Simulation summary

DFT-PBE run on Cs2CuInBr6 (I4/mmm) (remark: without LO-TO splitting) finished: highest-frequency Γ mode without LO–TO splitting = 249 cm⁻¹
DFT-PBEsol run on manganese oxide Mn3O4 (Fd-3m, no. 227) finished: density ρ = 5.507 g/cc, mean nearest-neighbour distance = 1.952 Å, cell length a = 8.203 Å, mean first-shell distance at the Mn site = 1.954 Å; vs expt.: a = 8.64 Å (cubic spinel (β), 1543 K); Mn3O4 (tetragonal, I41/amd): density = 4.84 g/cm³ (298 K)
rev-vdW-DF2 run on HfMoN2 (P-6m2), at 15 GPa finished: theoretical electronic band gap = 0.00 eV
DFT (r2SCAN) run on FeCSe3 (R-3c, no. 167) (remark: doubtful: it includes the strain energy of another functional's geometry) finished: formation energy = 0.38 eV/atom